DFT results

Cd2OSe (space group I-42d)
functional: r2SCAN
polycrystalline shear modulus in the Voigt-Reuss-Hill approximation: 15.74 GPa
Young's modulus (Voigt–Reuss–Hill average): 44.14 GPa
C11: 85.61 GPa
C12: 69.26 GPa
C13: 70.41 GPa
C33: 85.30 GPa

Hf2Ta3Nb2C7 (space group R-3m)
functional: SevenNet-0 (machine-learned potential)
polycrystalline shear modulus in the Voigt-Reuss-Hill approximation: 134.2 GPa
Young's modulus (Voigt–Reuss–Hill average): 348.6 GPa
C11: 452.0 GPa
C12: 183.6 GPa
C13: 226.7 GPa
C33: 426.2 GPa

ZrCrB (space group P4/nmm)
functional: SevenNet-0 (machine-learned potential)
polycrystalline shear modulus in the Voigt-Reuss-Hill approximation: 38.17 GPa
Young's modulus (Voigt–Reuss–Hill average): 102.9 GPa
C11: 196.8 GPa
C12: 175.8 GPa
C13: 83.99 GPa
C33: 96.67 GPa

Mg2NbIr (space group F-43m)
functional: PET-OMat-S (machine-learned potential)
polycrystalline shear modulus in the Voigt-Reuss-Hill approximation: 56.81 GPa
Young's modulus (Voigt–Reuss–Hill average): 149.7 GPa
C11: 185.0 GPa
C12: 112.5 GPa
C44: 76.77 GPa
ν (Hill average): 0.317

Cs2SnCl2I2 (space group I4/mmm)
functional: SevenNet-l3i5 (machine-learned potential)
polycrystalline shear modulus in the Voigt-Reuss-Hill approximation: 3.84 GPa
Young's modulus (Voigt–Reuss–Hill average): 10.41 GPa
C11: 29.26 GPa
C12: 8.13 GPa
C13: 4.54 GPa
C33: 19.11 GPa

CuNb2O6 (space group P-1)
functional: PBEsol
remark: not the ground state
polycrystalline shear modulus in the Voigt-Reuss-Hill approximation: 50.08 GPa
Young's modulus (Voigt–Reuss–Hill average): 129.7 GPa
highest spin moment of any atom: 0.606 μB
ν (Hill average): 0.295
aggregate compressional wave velocity VP: 5.782 km/s
polycrystalline transverse sound velocity: 3.116 km/s

Cu2Al2S3Te (space group C2)
functional: PET-MAD-S 1.6 (machine-learned potential)
polycrystalline shear modulus in the Voigt-Reuss-Hill approximation: 30.93 GPa
Young's modulus (Voigt–Reuss–Hill average): 81.24 GPa
ν (Hill average): 0.313
aggregate compressional wave velocity VP: 5.245 km/s
polycrystalline transverse sound velocity: 2.735 km/s
Debye characteristic temperature from elastic data: 333.9 K

Cu7Ag (space group P-6m2)
functional: EAM (force field)
polycrystalline shear modulus in the Voigt-Reuss-Hill approximation: 40.44 GPa
Young's modulus (Voigt–Reuss–Hill average): 110.4 GPa
ω_max(Γ) of the simulation cell: 249.1 cm^-1
ΔH_mix from the P63/mmc end members Ag and Cu: 52.10 meV/atom
ν (Hill average): 0.365
aggregate compressional wave velocity VP: 4.569 km/s

ordered Ag2HgGeTe0.5S1.5Se2 (space group P1)
functional: PET-OMat-S+D3(BJ) (machine-learned potential)
polycrystalline shear modulus in the Voigt-Reuss-Hill approximation: 12.88 GPa
Young's modulus (Voigt–Reuss–Hill average): 35.28 GPa
ω_max(Γ) of the simulation cell: 352.6 cm^-1
excess enthalpy over a mechanical mixture of C2 Ag2HgGeS2Se2 and C2 Ag2HgGeTe2Se2: 8.632 meV/atom
ν (Hill average): 0.369
aggregate compressional wave velocity VP: 3.159 km/s

LaH2I (space group P-3m1)
functional: PET-OMat-S+D3(BJ) (machine-learned potential)
polycrystalline shear modulus in the Voigt-Reuss-Hill approximation: 19.78 GPa
Young's modulus (Voigt–Reuss–Hill average): 49.71 GPa
C11: 97.73 GPa
C12: 27.35 GPa
C13: 9.52 GPa
C33: 45.65 GPa

Sn2PtS3Se3 (space group P3m1)
functional: PBEsol+D3(BJ)
remark: doubtful: it relaxed to a cell whose proportions differ from the given one's by over 8%
polycrystalline shear modulus in the Voigt-Reuss-Hill approximation: 28.17 GPa
Young's modulus (Voigt–Reuss–Hill average): 72.41 GPa
C11: 149.2 GPa
C12: 52.18 GPa
C13: 36.51 GPa

SmLu3S8 (space group P1)
functional: SevenNet-0 (machine-learned potential)
polycrystalline shear modulus in the Voigt-Reuss-Hill approximation: 32.99 GPa
Young's modulus (Voigt–Reuss–Hill average): 87.44 GPa
ω_max(Γ) of the simulation cell: 404.9 cm^-1
excess enthalpy over a mechanical mixture of P21/c LuS2 and P21/c SmS2: 5.006 meV/atom
ν (Hill average): 0.326
aggregate compressional wave velocity VP: 4.417 km/s

AlB2As2Sb (space group P3m1)
functional: PBEsol
polycrystalline shear modulus in the Voigt-Reuss-Hill approximation: 66.68 GPa
Young's modulus (Voigt–Reuss–Hill average): 162.2 GPa
ν (Hill average): 0.216
aggregate compressional wave velocity VP: 6.124 km/s
polycrystalline transverse sound velocity: 3.686 km/s
Debye characteristic temperature from elastic data: 462.6 K

Zr3CoSi2 (space group Pnma)
functional: SevenNet-l3i5 (machine-learned potential)
polycrystalline shear modulus in the Voigt-Reuss-Hill approximation: 45.84 GPa
Young's modulus (Voigt–Reuss–Hill average): 124.0 GPa
ν (Hill average): 0.353
aggregate compressional wave velocity VP: 5.775 km/s
polycrystalline transverse sound velocity: 2.754 km/s
Debye characteristic temperature from elastic data: 353.2 K

Hf2ZrRu3Co3Al3 (space group Imm2)
functional: r2SCAN
polycrystalline shear modulus in the Voigt-Reuss-Hill approximation: 115.4 GPa
Young's modulus (Voigt–Reuss–Hill average): 290.2 GPa
excess enthalpy over a mechanical mixture of F-43m HfRuCoAl and F-43m ZrRuCoAl: 0.286 meV/atom
ν (Hill average): 0.258
aggregate compressional wave velocity VP: 6.029 km/s
polycrystalline transverse sound velocity: 3.444 km/s

SnGeSSe3 (space group Cm)
functional: rVV10
polycrystalline shear modulus in the Voigt-Reuss-Hill approximation: 15.26 GPa
Young's modulus (Voigt–Reuss–Hill average): 40.08 GPa
ν (Hill average): 0.314

Hf6CoZn2 (space group P-62m)
functional: MACE-MPA-0 (machine-learned potential)
polycrystalline shear modulus in the Voigt-Reuss-Hill approximation: 41.15 GPa
Young's modulus (Voigt–Reuss–Hill average): 109.4 GPa
C11: 159.6 GPa
C12: 81.99 GPa
C13: 86.50 GPa
C33: 133.5 GPa

Ru2CuAl6 (space group C2/m)
functional: MACE-MPA-0 (machine-learned potential)
polycrystalline shear modulus in the Voigt-Reuss-Hill approximation: 59.65 GPa
Young's modulus (Voigt–Reuss–Hill average): 156.9 GPa
ν (Hill average): 0.315
aggregate compressional wave velocity VP: 6.231 km/s
polycrystalline transverse sound velocity: 3.237 km/s
Debye characteristic temperature from elastic data: 449.0 K

BaPd2SnSb (space group P4/nmm)
functional: PET-MAD-S 1.6 (machine-learned potential)
polycrystalline shear modulus in the Voigt-Reuss-Hill approximation: 12.96 GPa
Young's modulus (Voigt–Reuss–Hill average): 36.66 GPa
C11: 111.0 GPa
C12: 36.34 GPa
C13: 61.17 GPa
C33: 103.5 GPa

Co6Ga5Ge (space group Cmmm)
functional: r2SCAN
remark: doubtful
polycrystalline shear modulus in the Voigt-Reuss-Hill approximation: 83.09 GPa
Young's modulus (Voigt–Reuss–Hill average): 217.2 GPa
ν (Hill average): 0.307
aggregate compressional wave velocity VP: 5.693 km/s
polycrystalline transverse sound velocity: 3.004 km/s
Debye characteristic temperature from elastic data: 441.1 K

ordered Zn0.375Cd0.625Se0.125Te0.875 (space group Pmm2)
functional: SevenNet-0 (machine-learned potential)
polycrystalline shear modulus in the Voigt-Reuss-Hill approximation: 11.06 GPa
Young's modulus (Voigt–Reuss–Hill average): 30.15 GPa
ω_max(Γ) of the simulation cell: 169.1 cm^-1
excess enthalpy over a mechanical mixture of Pmm2 Zn8SeTe7 and Pmm2 Cd8SeTe7: 7.057 meV/atom
ν (Hill average): 0.363
aggregate compressional wave velocity VP: 3.067 km/s

NaLiCuAs (space group Ama2)
functional: PET-MAD-S 1.6 (machine-learned potential)
polycrystalline shear modulus in the Voigt-Reuss-Hill approximation: 17.28 GPa
Young's modulus (Voigt–Reuss–Hill average): 44.71 GPa
ω_max(Γ) of the simulation cell: 304.3 cm^-1
excess enthalpy over a mechanical mixture of Cmcm Na2CuAs and Cmcm Li2CuAs: 33.97 meV/atom
ν (Hill average): 0.294
aggregate compressional wave velocity VP: 3.943 km/s

Zr3MnAl3Si2 (space group P-62m)
functional: SevenNet-l3i5 (machine-learned potential)
polycrystalline shear modulus in the Voigt-Reuss-Hill approximation: 49.28 GPa
Young's modulus (Voigt–Reuss–Hill average): 130.3 GPa
C11: 171.8 GPa
C12: 85.30 GPa
C13: 103.3 GPa
C33: 175.2 GPa

RuIrO4 (space group I4_1md)
functional: SevenNet-0 (machine-learned potential)
polycrystalline shear modulus in the Voigt-Reuss-Hill approximation: 58.88 GPa
Young's modulus (Voigt–Reuss–Hill average): 163.2 GPa
C11: 380.1 GPa
C12: 66.76 GPa
C13: 241.7 GPa
C33: 436.3 GPa

BaCa2ZnSe4 (space group Cmcm)
functional: PBEsol
polycrystalline shear modulus in the Voigt-Reuss-Hill approximation: 23.51 GPa
Young's modulus (Voigt–Reuss–Hill average): 60.37 GPa
ν (Hill average): 0.284

K2NaSbO4 (space group I-4)
functional: PBEsol
polycrystalline shear modulus in the Voigt-Reuss-Hill approximation: 7.66 GPa
Young's modulus (Voigt–Reuss–Hill average): 21.03 GPa
C11: 73.19 GPa
C12: 17.16 GPa
C13: 30.08 GPa

La2RhPtP2 (space group P-6m2)
functional: SevenNet-l3i5 (machine-learned potential)
polycrystalline shear modulus in the Voigt-Reuss-Hill approximation: 29.90 GPa
Young's modulus (Voigt–Reuss–Hill average): 82.43 GPa
C11: 183.5 GPa
C12: 137.6 GPa
C13: 74.37 GPa
C33: 128.1 GPa

Ba3As2O2Se6 (space group P-3m1)
functional: r2SCAN
polycrystalline shear modulus in the Voigt-Reuss-Hill approximation: 9.82 GPa
Young's modulus (Voigt–Reuss–Hill average): 26.44 GPa
C11: 32.93 GPa
C12: 23.45 GPa
C13: 18.88 GPa
C33: 82.08 GPa

LaAg4In8 (space group C2/m)
functional: PET-MAD-S 1.6 (machine-learned potential)
polycrystalline shear modulus in the Voigt-Reuss-Hill approximation: 20.09 GPa
Young's modulus (Voigt–Reuss–Hill average): 54.53 GPa
ν (Hill average): 0.358

Cu2GeSTe2 (space group Imm2)
functional: PET-MAD-S 1.6 (machine-learned potential)
polycrystalline shear modulus in the Voigt-Reuss-Hill approximation: 22.16 GPa
Young's modulus (Voigt–Reuss–Hill average): 59.10 GPa
ν (Hill average): 0.333
aggregate compressional wave velocity VP: 3.959 km/s
polycrystalline transverse sound velocity: 1.980 km/s
Debye characteristic temperature from elastic data: 229.8 K

Ir8Pd (space group I4/mmm)
functional: PET-MAD-S 1.6 (machine-learned potential)
polycrystalline shear modulus in the Voigt-Reuss-Hill approximation: 165.0 GPa
Young's modulus (Voigt–Reuss–Hill average): 410.8 GPa
C11: 497.2 GPa
C12: 129.2 GPa
C13: 177.5 GPa
C33: 452.8 GPa

Nb2TaMo6 (space group C2/m)
functional: PET-OMat-S (machine-learned potential)
polycrystalline shear modulus in the Voigt-Reuss-Hill approximation: 82.90 GPa
Young's modulus (Voigt–Reuss–Hill average): 221.8 GPa
ω_max(Γ) of the simulation cell: 251.2 cm^-1
ν (Hill average): 0.338
aggregate compressional wave velocity VP: 5.667 km/s
polycrystalline transverse sound velocity: 2.807 km/s